Relaxed structures from a DFT study of O at the coincidence interface of Rh(111) with N-terminated WC-type TaN(0001)

They can include metastable forms and reference structures, such as a clean host or a free molecule. Learned potentials proposed many of the starting structures, and made any amorphous part.

A periodic cell (N52ORh96Ta39), relaxed in r2SCAN with the first 42 atoms held:
188
Lattice="10.7495 0 0 -5.3747 9.3093 0 -5.3747 3.1031 22.7178" pbc="T T T"
Ta 5.364 3.093 19.242
Ta -2.479 3.802 19.221
Ta 3.282 5.258 19.212
Ta -4.564 5.951 19.209
Ta -1.654 6.655 19.212
Ta 1.223 7.398 19.221
Ta -6.622 8.13 19.209
Ta -3.706 8.823 19.209
Ta -0.821 9.541 19.242
Ta -8.687 10.27 19.242
Ta -5.771 10.991 19.212
Ta -2.888 11.704 19.221
Ta 0.41 4.532 19.253
N -2.947 5.473 20.343
N 2.905 6.968 20.343
N -4.964 7.635 20.312
N -4.101 10.463 20.343
N -0.821 3.292 20.441
N 2.099 4.085 20.441
N -5.826 4.811 20.35
N -0.047 6.218 20.441
N -2.087 8.3 20.35
N 0.832 9.041 20.45
N -6.979 9.793 20.35
N -1.27 11.221 20.45
N -9.081 11.952 20.45
Rh 0.444 7.637 22.11
Rh -7.671 12.317 22.11
Rh -2.291 12.259 22.11
Rh 1.814 5.198 22.228
Rh -6.22 5.251 22.236
Rh -3.533 5.37 22.234
Rh -0.868 5.414 22.228
Rh -7.641 7.527 22.234
Rh -2.272 7.739 22.236
Rh -9.038 9.901 22.182
Rh -6.401 9.914 22.236
Rh -3.719 10.006 22.234
Rh -0.965 10.03 22.182
Rh -10.265 12.283 22.182
Rh -5.089 12.293 22.228
Rh -4.964 7.635 22.28
Rh 4.461 3.792 1.65
Rh 5.783 6.085 1.645
Rh -3.591 8.412 1.649
Rh 4.449 8.44 1.649
Rh 0.455 1.435 1.682
Rh 5.795 1.434 1.683
Rh 8.503 1.421 1.678
Rh 3.129 1.45 1.664
Rh -0.912 3.748 1.699
Rh 7.144 3.738 1.667
Rh 1.768 3.782 1.692
Rh -2.285 6.062 1.685
Rh 0.4 6.086 1.697
Rh 3.09 6.124 1.678
Rh -0.946 8.406 1.679
Rh 1.74 8.428 1.668
Rh 7.138 0.665 3.849
Rh 3.134 2.998 3.84
Rh 5.798 2.996 3.84
Rh 4.469 5.311 3.829
Rh -4.945 7.646 3.836
Rh -0.919 0.66 3.854
Rh 1.779 0.665 3.852
Rh 4.46 0.668 3.854
Rh -2.27 2.993 3.859
Rh 0.435 2.992 3.865
Rh -3.607 5.327 3.858
Rh -0.924 5.326 3.875
Rh 1.774 5.329 3.867
Rh 3.119 7.649 3.852
Rh -2.261 7.656 3.856
Rh 0.424 7.655 3.867
Rh -0.917 2.23 6.032
Rh 1.815 2.244 6.014
Rh 7.121 2.237 6.034
Rh 5.801 4.545 6.042
Rh 0.429 4.555 6.05
Rh 3.124 4.55 6.02
Rh -3.599 6.876 6.04
Rh 4.456 6.85 5.995
Rh -4.929 9.212 6.027
Rh 3.116 9.216 6.047
Rh 4.467 2.222 6.054
Rh -2.26 4.543 6.059
Rh -0.909 6.877 6.056
Rh 1.771 6.89 6.057
Rh -2.241 9.201 6.059
Rh 0.436 9.207 6.077
Rh 0.617 1.576 8.131
Rh 4.471 8.203 8.147
Rh 5.781 1.459 8.249
Rh 8.309 1.573 8.199
Rh -0.932 3.836 8.244
Rh 1.821 3.787 8.224
Rh 3.143 6.043 8.219
Rh -2.234 6.149 8.236
Rh 0.48 6.129 8.248
Rh 5.837 6.075 8.22
Rh -3.58 8.432 8.228
Rh 3.159 1.446 8.268
Rh 4.483 3.75 8.26
Rh 7.139 3.824 8.272
Rh 1.791 8.434 8.272
Rh -0.881 8.451 8.273
O -6.264 9.98 8.851
Rh 0.346 3.066 10.382
Rh 1.86 5.24 10.391
Rh 4.536 5.275 10.415
Rh -3.539 5.408 10.424
Rh -0.833 5.47 10.417
Rh 3.168 7.575 10.44
Rh -4.936 7.658 10.389
Rh -2.243 7.739 10.421
Rh -3.673 10.006 10.425
Rh 5.87 3.007 10.498
Rh 0.536 7.664 10.539
Rh -0.931 10.028 10.491
Rh 1.762 9.966 10.467
Rh 3.053 2.952 10.556
Rh -2.235 3.127 10.563
Rh -6.319 10.037 10.766
N 4.105 1.909 12.202
N 7.014 2.618 12.213
N -0.853 3.277 12.227
N 2.105 4.083 12.219
N -0.074 6.202 12.232
N 0.81 9.04 12.205
N 4.921 4.824 12.305
N -2.961 5.473 12.32
N 2.899 6.971 12.32
N -2.119 8.29 12.312
N -4.109 10.435 12.319
N -4.974 7.62 12.362
N -7.064 9.771 12.452
Ta 2.474 2.39 13.43
Ta 5.346 3.096 13.418
Ta -2.495 3.787 13.437
Ta 0.4 4.515 13.397
Ta 3.266 5.253 13.446
Ta -1.665 6.644 13.446
Ta 1.203 7.387 13.433
Ta -0.845 9.533 13.415
Ta -4.574 5.938 13.462
Ta -6.626 8.104 13.496
Ta -3.721 8.816 13.472
Ta 2.012 10.263 13.463
Ta -5.779 10.972 13.468
N -3.739 2.611 14.917
N -0.831 3.327 14.916
N 2.047 4.053 14.915
N 4.94 4.755 14.933
N -2.906 5.456 14.939
N -0.017 6.184 14.917
N 2.864 6.92 14.941
N -2.068 8.346 14.934
N 0.798 9.061 14.914
N -4.132 10.501 14.941
N -1.251 11.215 14.906
N -4.974 7.626 14.96
N -7.052 9.779 14.979
Ta 2.474 2.383 16.329
Ta 5.361 3.093 16.332
Ta -2.49 3.804 16.333
Ta 0.403 4.526 16.329
Ta 3.288 5.244 16.331
Ta -4.56 5.95 16.335
Ta -1.663 6.666 16.331
Ta 1.221 7.391 16.332
Ta -6.631 8.112 16.348
Ta -3.723 8.824 16.337
Ta -0.838 9.541 16.332
Ta 2.051 10.257 16.346
Ta -5.795 10.975 16.343
N -0.824 3.337 17.745
N 2.054 4.06 17.742
N 4.945 4.759 17.731
N -2.904 5.462 17.725
N -0.013 6.19 17.742
N 2.866 6.925 17.727
N -4.967 7.63 17.722
N -2.064 8.344 17.732
N -7.04 9.791 17.74
N -4.121 10.505 17.727
N -3.73 2.615 17.756
N 0.809 9.066 17.755
N -1.243 11.216 17.753

A periodic cell (N52ORh96Ta39), relaxed in r2SCAN with the first 42 atoms held:
188
Lattice="10.7495 0 0 -5.3747 9.3093 0 -5.3747 3.1031 22.7178" pbc="T T T"
Ta 5.364 3.093 19.242
Ta -2.479 3.802 19.221
Ta 3.282 5.258 19.212
Ta -4.564 5.951 19.209
Ta -1.654 6.655 19.212
Ta 1.223 7.398 19.221
Ta -6.622 8.13 19.209
Ta -3.706 8.823 19.209
Ta -0.821 9.541 19.242
Ta -8.687 10.27 19.242
Ta -5.771 10.991 19.212
Ta -2.888 11.704 19.221
Ta 0.41 4.532 19.253
N -2.947 5.473 20.343
N 2.905 6.968 20.343
N -4.964 7.635 20.312
N -4.101 10.463 20.343
N -0.821 3.292 20.441
N 2.099 4.085 20.441
N -5.826 4.811 20.35
N -0.047 6.218 20.441
N -2.087 8.3 20.35
N 0.832 9.041 20.45
N -6.979 9.793 20.35
N -1.27 11.221 20.45
N -9.081 11.952 20.45
Rh 0.444 7.637 22.11
Rh -7.671 12.317 22.11
Rh -2.291 12.259 22.11
Rh 1.814 5.198 22.228
Rh -6.22 5.251 22.236
Rh -3.533 5.37 22.234
Rh -0.868 5.414 22.228
Rh -7.641 7.527 22.234
Rh -2.272 7.739 22.236
Rh -9.038 9.901 22.182
Rh -6.401 9.914 22.236
Rh -3.719 10.006 22.234
Rh -0.965 10.03 22.182
Rh -10.265 12.283 22.182
Rh -5.089 12.293 22.228
Rh -4.964 7.635 22.28
Rh 5.769 6.074 1.647
Rh -3.605 8.402 1.647
Rh 4.439 8.428 1.647
Rh 0.443 1.427 1.684
Rh 3.115 1.444 1.664
Rh 5.784 1.429 1.657
Rh 8.494 1.415 1.674
Rh -0.922 3.743 1.698
Rh 7.132 3.731 1.664
Rh 1.758 3.773 1.698
Rh 4.44 3.782 1.675
Rh -2.297 6.054 1.684
Rh 0.392 6.077 1.697
Rh 3.081 6.113 1.684
Rh -0.957 8.397 1.674
Rh 1.729 8.418 1.664
Rh -0.943 0.65 3.843
Rh 4.449 0.664 3.834
Rh 7.113 0.655 3.835
Rh 5.789 2.967 3.835
Rh 4.447 5.301 3.843
Rh -4.965 7.635 3.845
Rh -2.276 7.643 3.844
Rh 1.758 0.651 3.85
Rh -2.282 2.977 3.862
Rh 0.411 2.975 3.875
Rh 3.101 2.978 3.862
Rh -3.627 5.304 3.851
Rh -0.94 5.308 3.875
Rh 1.756 5.311 3.874
Rh 0.409 7.64 3.862
Rh 3.096 7.641 3.851
Rh -0.937 2.208 6.049
Rh 3.092 4.53 6.049
Rh 5.776 4.491 6.005
Rh -3.619 6.852 6.024
Rh -0.932 6.858 6.049
Rh 4.431 6.859 6.024
Rh -4.963 9.194 6.023
Rh -2.241 9.201 6.005
Rh 3.064 9.213 6.004
Rh 1.76 2.206 6.059
Rh 4.444 2.2 6.057
Rh 7.12 2.202 6.057
Rh -2.285 4.524 6.06
Rh 0.407 4.531 6.053
Rh 1.747 6.866 6.059
Rh 0.409 9.193 6.056
Rh 5.778 5.846 8.136
Rh -3.415 8.526 8.136
Rh 4.234 8.535 8.135
Rh 0.369 1.441 8.232
Rh 1.741 3.717 8.243
Rh -0.965 3.784 8.244
Rh 3.103 6.046 8.232
Rh -2.251 6.111 8.233
Rh 0.446 6.095 8.243
Rh 3.109 1.45 8.271
Rh 5.782 1.429 8.251
Rh 8.42 1.471 8.269
Rh 4.428 3.693 8.269
Rh 7.136 3.734 8.268
Rh -0.877 8.434 8.269
Rh 1.726 8.415 8.268
O -4.968 7.636 8.765
Rh 0.282 2.984 10.4
Rh 1.809 5.199 10.397
Rh 4.497 5.251 10.423
Rh -3.557 5.374 10.425
Rh -0.873 5.415 10.402
Rh 3.118 7.544 10.424
Rh -2.263 7.717 10.421
Rh -6.39 9.939 10.422
Rh -3.715 9.987 10.424
Rh 5.836 2.98 10.494
Rh -2.29 3.075 10.55
Rh 0.494 7.593 10.547
Rh 1.724 9.915 10.495
Rh -0.964 10.009 10.495
Rh 3.015 2.926 10.551
Rh -4.969 7.636 10.683
N 4.118 1.912 12.2
N 7.038 2.629 12.199
N -0.822 3.275 12.217
N 2.116 4.093 12.216
N -0.062 6.227 12.217
N 0.824 9.052 12.2
N 4.934 4.826 12.316
N -2.96 5.483 12.327
N 2.919 6.974 12.327
N -2.108 8.301 12.317
N -6.971 9.776 12.317
N -4.104 10.447 12.328
N -4.964 7.635 12.528
Ta 2.491 2.402 13.432
Ta 5.366 3.093 13.416
Ta -2.475 3.795 13.431
Ta 0.411 4.532 13.392
Ta 3.281 5.259 13.449
Ta -1.655 6.654 13.449
Ta 1.215 7.399 13.431
Ta -0.821 9.542 13.416
Ta 2.061 10.269 13.416
Ta -5.769 10.992 13.449
Ta -4.558 5.922 13.5
Ta -6.651 8.139 13.499
Ta -3.684 8.843 13.5
N -3.724 2.612 14.906
N -0.821 3.338 14.915
N 2.06 4.063 14.915
N 4.952 4.756 14.943
N -2.898 5.461 14.946
N -0.009 6.195 14.915
N 2.868 6.933 14.946
N -2.055 8.353 14.943
N 0.815 9.072 14.906
N -7.041 9.795 14.943
N -4.114 10.512 14.946
N -1.235 11.22 14.906
N -4.964 7.635 15.002
Ta 2.483 2.39 16.331
Ta 5.371 3.095 16.331
Ta -2.481 3.807 16.331
Ta 0.41 4.532 16.327
Ta 3.295 5.25 16.333
Ta -4.553 5.956 16.349
Ta -1.654 6.671 16.333
Ta 1.228 7.398 16.33
Ta -6.624 8.119 16.349
Ta -3.716 8.83 16.349
Ta -0.826 9.547 16.332
Ta 2.06 10.263 16.332
Ta -5.785 10.984 16.333
N -0.819 3.339 17.742
N 2.058 4.064 17.742
N 4.948 4.76 17.734
N -2.896 5.463 17.727
N -0.008 6.193 17.742
N 2.871 6.929 17.727
N -4.964 7.635 17.729
N -2.056 8.348 17.734
N -7.036 9.797 17.734
N -4.118 10.512 17.727
N -3.724 2.615 17.753
N 0.817 9.07 17.753
N -1.237 11.22 17.753

A periodic cell (N52ORh96Ta39), relaxed in r2SCAN with the first 42 atoms held:
188
Lattice="10.7495 0 0 -5.3747 9.3093 0 -5.3747 3.1031 22.7178" pbc="T T T"
Ta 5.364 3.093 19.242
Ta -2.479 3.802 19.221
Ta 3.282 5.258 19.212
Ta -4.564 5.951 19.209
Ta -1.654 6.655 19.212
Ta 1.223 7.398 19.221
Ta -6.622 8.13 19.209
Ta -3.706 8.823 19.209
Ta -0.821 9.541 19.242
Ta -8.687 10.27 19.242
Ta -5.771 10.991 19.212
Ta -2.888 11.704 19.221
Ta 0.41 4.532 19.253
N -2.947 5.473 20.343
N 2.905 6.968 20.343
N -4.964 7.635 20.312
N -4.101 10.463 20.343
N -0.821 3.292 20.441
N 2.099 4.085 20.441
N -5.826 4.811 20.35
N -0.047 6.218 20.441
N -2.087 8.3 20.35
N 0.832 9.041 20.45
N -6.979 9.793 20.35
N -1.27 11.221 20.45
N -9.081 11.952 20.45
Rh 0.444 7.637 22.11
Rh -7.671 12.317 22.11
Rh -2.291 12.259 22.11
Rh 1.814 5.198 22.228
Rh -6.22 5.251 22.236
Rh -3.533 5.37 22.234
Rh -0.868 5.414 22.228
Rh -7.641 7.527 22.234
Rh -2.272 7.739 22.236
Rh -9.038 9.901 22.182
Rh -6.401 9.914 22.236
Rh -3.719 10.006 22.234
Rh -0.965 10.03 22.182
Rh -10.265 12.283 22.182
Rh -5.089 12.293 22.228
Rh -4.964 7.635 22.28
Rh 0.447 1.418 1.671
Rh 3.121 1.443 1.67
Rh 5.784 1.429 1.694
Rh 8.489 1.413 1.681
Rh -0.926 3.738 1.688
Rh 7.128 3.727 1.671
Rh 1.765 3.772 1.688
Rh 4.444 3.779 1.681
Rh -2.306 6.056 1.671
Rh 0.389 6.084 1.687
Rh 3.087 6.121 1.671
Rh 5.769 6.072 1.656
Rh -3.605 8.404 1.656
Rh -0.956 8.402 1.681
Rh 1.728 8.424 1.67
Rh 4.438 8.428 1.656
Rh 0.412 2.945 3.83
Rh -0.967 5.324 3.831
Rh 1.782 5.328 3.829
Rh -0.939 0.643 3.856
Rh 1.754 0.644 3.863
Rh 4.44 0.658 3.863
Rh 7.123 0.652 3.863
Rh -2.284 2.976 3.871
Rh 3.104 2.977 3.872
Rh 5.787 2.979 3.863
Rh -3.631 5.312 3.864
Rh 4.451 5.309 3.856
Rh -4.965 7.636 3.862
Rh -2.284 7.644 3.857
Rh 0.409 7.644 3.87
Rh 3.104 7.641 3.863
Rh 0.409 4.533 5.811
Rh -4.959 9.191 6.05
Rh -0.935 2.202 6.056
Rh 1.766 2.194 6.065
Rh 4.439 2.202 6.08
Rh 7.123 2.208 6.08
Rh -2.297 4.526 6.064
Rh 3.098 4.535 6.056
Rh 5.771 4.527 6.069
Rh -3.625 6.852 6.05
Rh -0.939 6.862 6.055
Rh 1.754 6.878 6.063
Rh 4.432 6.866 6.051
Rh -2.268 9.181 6.069
Rh 0.411 9.19 6.079
Rh 3.095 9.201 6.068
O 0.409 4.533 7.723
Rh 0.37 1.41 8.246
Rh -2.278 6.128 8.246
Rh 3.13 6.062 8.246
Rh 5.789 6.086 8.237
Rh -3.627 8.418 8.236
Rh 4.434 8.407 8.236
Rh 3.112 1.376 8.286
Rh 5.783 1.431 8.26
Rh 8.425 1.422 8.276
Rh 4.47 3.723 8.276
Rh 7.072 3.771 8.284
Rh -0.921 8.456 8.276
Rh 1.79 8.454 8.284
Rh 1.938 3.596 8.381
Rh -1.167 3.677 8.382
Rh 0.452 6.326 8.38
Rh 4.502 5.258 10.426
Rh -3.571 5.394 10.442
Rh 3.142 7.547 10.441
Rh -4.968 7.637 10.389
Rh -2.27 7.72 10.425
Rh -6.387 9.932 10.425
Rh -3.724 9.967 10.442
Rh 0.271 2.973 10.464
Rh 5.803 2.984 10.491
Rh 1.823 5.197 10.459
Rh -0.878 5.432 10.463
Rh 1.742 9.943 10.493
Rh -0.949 9.983 10.493
Rh 3.049 2.892 10.61
Rh -2.339 3.064 10.606
Rh 0.509 7.643 10.605
N 4.122 1.913 12.218
N 7.037 2.626 12.218
N -0.829 3.28 12.243
N 2.116 4.084 12.242
N -0.054 6.231 12.242
N 0.821 9.055 12.217
N 4.932 4.82 12.311
N -2.949 5.48 12.323
N 2.912 6.967 12.324
N -2.1 8.303 12.312
N -6.974 9.782 12.312
N -4.105 10.458 12.325
N -4.964 7.635 12.352
Ta 2.491 2.395 13.448
Ta 5.368 3.098 13.429
Ta -2.48 3.799 13.447
Ta 0.411 4.532 13.41
Ta 1.222 7.402 13.447
Ta -0.825 9.543 13.429
Ta 2.064 10.265 13.429
Ta 3.281 5.259 13.455
Ta -4.564 5.949 13.458
Ta -1.654 6.654 13.455
Ta -6.625 8.133 13.458
Ta -3.703 8.825 13.458
Ta -5.769 10.993 13.456
N -3.724 2.613 14.915
N -0.819 3.339 14.924
N 2.058 4.064 14.925
N 4.952 4.761 14.935
N -2.898 5.464 14.941
N -0.008 6.194 14.924
N 2.872 6.932 14.941
N -4.964 7.635 14.946
N -2.059 8.351 14.936
N 0.815 9.073 14.915
N -7.037 9.793 14.936
N -4.117 10.51 14.942
N -1.235 11.22 14.915
Ta 2.483 2.388 16.335
Ta 5.372 3.097 16.335
Ta -2.482 3.809 16.335
Ta 0.41 4.532 16.334
Ta 3.297 5.252 16.334
Ta -4.554 5.957 16.333
Ta -1.656 6.672 16.334
Ta 1.231 7.399 16.334
Ta -6.623 8.119 16.333
Ta -3.716 8.829 16.333
Ta -0.828 9.546 16.335
Ta 2.062 10.262 16.335
Ta -5.785 10.981 16.334
N -0.819 3.338 17.744
N 2.06 4.064 17.744
N 4.951 4.763 17.732
N -2.9 5.466 17.726
N -0.008 6.194 17.744
N 2.875 6.932 17.726
N -4.964 7.635 17.718
N -2.06 8.348 17.732
N -7.034 9.793 17.732
N -4.117 10.507 17.726
N -3.724 2.615 17.755
N 0.817 9.071 17.755
N -1.236 11.22 17.755

A periodic cell (N52ORh96Ta39), relaxed in r2SCAN with the first 42 atoms held:
188
Lattice="10.7495 0 0 -5.3747 9.3093 0 -5.3747 3.1031 22.7178" pbc="T T T"
Ta 5.364 3.093 19.242
Ta -2.479 3.802 19.221
Ta 3.282 5.258 19.212
Ta -4.564 5.951 19.209
Ta -1.654 6.655 19.212
Ta 1.223 7.398 19.221
Ta -6.622 8.13 19.209
Ta -3.706 8.823 19.209
Ta -0.821 9.541 19.242
Ta -8.687 10.27 19.242
Ta -5.771 10.991 19.212
Ta -2.888 11.704 19.221
Ta 0.41 4.532 19.253
N -2.947 5.473 20.343
N 2.905 6.968 20.343
N -4.964 7.635 20.312
N -4.101 10.463 20.343
N -0.821 3.292 20.441
N 2.099 4.085 20.441
N -5.826 4.811 20.35
N -0.047 6.218 20.441
N -2.087 8.3 20.35
N 0.832 9.041 20.45
N -6.979 9.793 20.35
N -1.27 11.221 20.45
N -9.081 11.952 20.45
Rh 0.444 7.637 22.11
Rh -7.671 12.317 22.11
Rh -2.291 12.259 22.11
Rh 1.814 5.198 22.228
Rh -6.22 5.251 22.236
Rh -3.533 5.37 22.234
Rh -0.868 5.414 22.228
Rh -7.641 7.527 22.234
Rh -2.272 7.739 22.236
Rh -9.038 9.901 22.182
Rh -6.401 9.914 22.236
Rh -3.719 10.006 22.234
Rh -0.965 10.03 22.182
Rh -10.265 12.283 22.182
Rh -5.089 12.293 22.228
Rh -4.964 7.635 22.28
Rh 5.787 6.055 1.645
Rh -3.585 8.387 1.646
Rh 4.457 8.412 1.649
Rh 0.46 1.411 1.681
Rh 3.133 1.429 1.663
Rh 5.8 1.413 1.684
Rh 8.508 1.396 1.675
Rh -0.907 3.725 1.696
Rh 7.147 3.711 1.666
Rh 1.774 3.76 1.695
Rh 4.458 3.768 1.673
Rh -2.277 6.035 1.679
Rh 0.408 6.065 1.697
Rh 3.099 6.096 1.681
Rh -0.939 8.384 1.676
Rh 1.747 8.405 1.667
Rh -0.907 0.613 3.846
Rh 5.817 2.952 3.847
Rh -3.59 5.285 3.85
Rh -4.925 7.604 3.831
Rh -2.247 7.614 3.846
Rh 1.786 0.617 3.854
Rh 4.47 0.63 3.852
Rh 7.151 0.623 3.851
Rh -2.257 2.949 3.862
Rh 0.439 2.946 3.867
Rh 3.131 2.948 3.855
Rh -0.911 5.284 3.872
Rh 1.782 5.287 3.872
Rh 4.477 5.276 3.851
Rh 0.438 7.617 3.864
Rh 3.132 7.611 3.855
Rh -0.902 2.162 6.021
Rh 1.796 2.163 6.044
Rh 3.142 4.497 6.022
Rh 5.828 4.494 6.035
Rh -3.566 6.82 6.032
Rh 1.793 6.832 6.045
Rh 4.495 6.824 6.006
Rh -4.915 9.15 6.035
Rh 3.134 9.151 6.042
Rh 4.483 2.164 6.05
Rh 7.16 2.171 6.062
Rh -2.239 4.485 6.06
Rh 0.447 4.492 6.054
Rh -0.885 6.82 6.051
Rh -2.225 9.146 6.054
Rh 0.451 9.152 6.069
Rh 0.416 1.351 8.205
Rh 3.147 1.355 8.226
Rh 5.825 1.384 8.243
Rh 8.44 1.353 8.201
Rh -0.908 3.742 8.237
Rh 1.837 3.686 8.195
Rh 4.52 3.699 8.21
Rh 3.195 6.022 8.188
Rh 5.867 6.045 8.201
Rh -2.188 6.068 8.233
Rh 0.518 6.057 8.236
Rh 4.486 8.319 8.188
Rh -3.563 8.369 8.223
Rh 7.171 3.73 8.26
Rh -0.856 8.378 8.264
Rh 1.815 8.357 8.26
O -0.418 2.442 9.796
Rh 3.242 2.873 10.334
Rh 1.979 5.21 10.304
Rh 4.594 5.234 10.382
Rh -3.494 5.343 10.413
Rh -0.751 5.353 10.43
Rh 3.201 7.51 10.444
Rh -4.91 7.592 10.364
Rh -2.199 7.646 10.429
Rh -6.396 9.805 10.367
Rh -3.623 9.905 10.426
Rh 5.879 2.946 10.461
Rh 0.563 7.558 10.519
Rh -0.906 9.935 10.494
Rh 1.751 9.874 10.479
Rh -2.272 3.045 10.622
Rh 0.798 3.155 11.154
N 4.09 1.935 12.19
N 7.015 2.647 12.201
N -0.08 6.212 12.245
N 0.806 9.066 12.187
N -0.954 3.316 12.311
N 2.042 4.191 12.3
N 4.892 4.851 12.309
N -2.982 5.502 12.327
N 2.885 6.967 12.32
N -4.972 7.652 12.337
N -2.109 8.323 12.294
N -6.966 9.819 12.294
N -4.137 10.488 12.294
Ta 2.454 2.424 13.449
Ta 5.329 3.117 13.403
Ta -1.677 6.679 13.446
Ta 1.195 7.421 13.43
Ta -6.646 8.153 13.44
Ta -3.722 8.841 13.436
Ta -0.845 9.57 13.409
Ta 2.048 10.279 13.406
Ta -2.541 3.832 13.467
Ta 0.363 4.555 13.484
Ta 3.264 5.286 13.475
Ta -4.595 5.976 13.463
Ta -5.795 11.018 13.486
N -3.752 2.626 14.909
N 4.93 4.78 14.936
N -2.921 5.486 14.949
N -0.032 6.22 14.936
N 2.858 6.946 14.939
N -4.981 7.654 14.939
N -2.078 8.369 14.926
N 0.801 9.087 14.9
N -7.053 9.803 14.929
N -4.134 10.526 14.94
N -1.257 11.236 14.904
N -0.85 3.355 14.961
N 2.036 4.077 14.954
Ta 2.469 2.399 16.336
Ta 5.356 3.107 16.328
Ta -2.501 3.82 16.343
Ta 3.283 5.263 16.341
Ta -4.569 5.971 16.334
Ta -1.673 6.689 16.334
Ta 1.218 7.413 16.332
Ta -6.636 8.13 16.329
Ta -3.73 8.843 16.327
Ta -0.841 9.558 16.326
Ta 2.046 10.272 16.327
Ta -5.8 10.991 16.342
Ta 0.394 4.545 16.356
N 4.944 4.769 17.732
N -2.911 5.476 17.727
N -0.018 6.207 17.748
N 2.866 6.942 17.726
N -4.973 7.644 17.717
N -2.068 8.359 17.729
N -7.045 9.799 17.732
N -4.125 10.513 17.726
N -3.736 2.619 17.754
N -0.831 3.344 17.752
N 2.053 4.069 17.751
N 0.809 9.079 17.751
N -1.245 11.226 17.752
